At the r²SCAN level, Cs2Rb2TiO4 (space group No. 2) shows a heat of formation of -2.21 eV per atom. According to r²SCAN, CsK3ZnO3 (space group No. 9) has a heat of formation of -1.35 eV per atom. At the r²SCAN level, CaPd3B (space group No. 221) shows a heat of formation of -0.56 eV per atom. At the r²SCAN+rVV10 level, Te7S2 (space group C2) shows a heat of formation of 0.04 eV per atom. At the r²SCAN level, TaMoN (space group No. 129) shows a heat of formation of -0.88 eV per atom. At the HSE level, NaZnInWN4 (space group No. 7) shows a heat of formation of -0.26 eV per atom. According to r²SCAN+D4, ZrNb2 (space group P4/nmm) has a heat of formation of 0.06 eV per atom. At the r²SCAN+rVV10 level, Mg5Pd5Sb (space group No. 156) shows a heat of formation of -0.68 eV per atom. At the r²SCAN+rVV10 level, CdGa6As4Se4 (space group No. 216) shows a heat of formation of -0.49 eV per atom. According to r²SCAN, Ru3Pt3Ga10 (space group No. 118) has a heat of formation of -0.50 eV per atom. At the r²SCAN level, Y2GaAl5 (space group No. 63) shows a heat of formation of -0.47 eV per atom. At the r²SCAN level, RbMoSbO6 (space group No. 76) shows a heat of formation of -1.95 eV per atom.